First-principles data

Formula & Symmetry & Functional & Result \\
\hline
RhPd$_{2}$Cu$_{9}$ & P4/mmm & r²SCAN & colour CIELAB (L*) 82; colour CIELAB (a*) 1; colour CIELAB (b*) 4; colour CIELAB (C*) 4 \\
Y2HfZrN4 & P2/m & r²SCAN & nearest neighbours (Hf–N) 2.27 Å; nearest neighbours (Zr–N) 2.30 Å; nearest neighbours (Y–N) 2.41 Å \\